C14H17BF2N4 (P-1); r2SCAN+rVV10; formation energy relative to the convex hull 198 meV atom⁻¹; cohesive energy of the solid 4.87 eV atom⁻¹; crystal density 1.43 g/cc